| crystal | space group | system | method | remark | change in relaxed ideal work of fracture per Au atom (energy at the new surface minus that in the bulk, negative if embrittling) [eV] | relative change in relaxed work of separation with respect to the pure crystal [%] |
|---|---|---|---|---|---|---|
| Ir | Fm-3m | cleavage through a sheet of Au on Ir sites in the (111) plane, 3.91 Au per nm² or 1 per 4 primitive cells of the plane, neutral cell, cut between atomic planes 2.22 Å apart | RPBE on rescaled r²SCAN geometries | the same calculation in r2SCAN missed its lab check | -1.40 | -20.7 |